[HSE06] Sr3Er2Ru12O36 (space group P-3m1) (remark: 4f levels left out): calculated band gap = 2.22 eV
[r2SCAN] CdCo₂InPd₂Sc₂ (space group P4mm): volume = 16.3 Å³/atom
[PBEsol] B₃Co₃FeNi₃ (space group P6₃mc): calculated band gap = 0.00 eV
[r2SCAN+U] O₆TcTi₂ (space group P2₁/c): formation energy = -2.78 eV/atom
[r2SCAN] FePdPt₂ (space group P4/mmm): shear modulus = 84 GPa, Young's modulus = 225 GPa
[HSE06] BiS₃Sb (space group R3m): calculated least direct gap = 1.04 eV
[r2SCAN] KPtTl (space group F4̄3m): density = 7.74 g/cm³, energy above competing phases = 259 meV/atom, cohesive energy = 2.87 eV/atom, states at Fermi level = 0.59 per eV per atom
[r2SCAN+rVV10] AgH₄In₂O₆ (space group P1̄): shear modulus = 49 GPa, Young's modulus = 129 GPa
[r2SCAN+DMFT at 600 K with a fixed double counting, paramagnetic] Ti4MnGaAl2 (space group Pmmm), double counting: fixed, bands: r2scan, kelvin: 600: paramagnet's gap by DMFT = 0.0 eV, mass enhancement by DMFT = 1.48, electronic heat capacity coefficient γ by DMFT, per formula unit = 38.6 mJ/(mol K²), paramagnet's largest lasting local moment along one axis by DMFT = 0.95 μB, largest instantaneous local moment along one axis by DMFT = 2.10 μB
[r2SCAN] GdAlO3 perovskite (space group Pnma): net magnetic moment = 0.00 μB/atom
[r2SCAN] MnReTa₂ (space group Fm3̄m): density = 16.38 g/cm³, energy above competing phases = 29 meV/atom, cohesive energy = 6.96 eV/atom, states at Fermi level = 0.22 per eV per atom
[r2SCAN+rVV10] As₂Ge (space group P4̄2₁m), nonmagnetic calculation: density = 5.12 g/cm³, cohesive energy = 3.43 eV/atom
[r2SCAN] Fe₂GeW₄ (space group I4/mmm): volume = 14.6 Å³/atom
[r2SCAN] ordered Zr₀.₅Ti₀.₅CrSn₀.₅Ge₀.₅ (102) (space group Pmc2₁): surface energy = 1.34 J/m2
[r2SCAN] N₂NiZr (space group Pnma): calculated least direct gap = 0.92 eV
[r2SCAN] kagome metal Bi₅CsTi₃: formation energy = -0.39 eV/atom
[r2SCAN] Ge₂O₆Pb (112̄1) (space group P321): surface energy = 1.17 J/m2
[r2SCAN] Ag₂HfO₃ (space group P31m): volume = 15.2 Å³/atom
[r2SCAN] CuF₆Pd₂ (space group P2₁/c): density = 5.47 g/cm³, energy above competing phases = 8 meV/atom, cohesive energy = 3.47 eV/atom
[r2SCAN] HfVZn2 (space group Imm2): density = 9.54 g/cm³, energy above competing phases = 17 meV/atom, cohesive energy = 3.69 eV/atom, states at Fermi level = 0.52 per eV per atom
[r2SCAN+rVV10] BiNbO₃ (space group P2₁): volume = 16.5 Å³/atom
[HSE06+D3] ScHfC2N5 (space group P-1): volume = 10.1 Å³/atom
[PBEsol] B₁₆O₃TiY₁₀ (space group P3̄m1): formation energy = -1.14 eV/atom
[r2SCAN] Bi₂CsNa₂Y (space group Pmc2₁): calculated band gap = 1.09 eV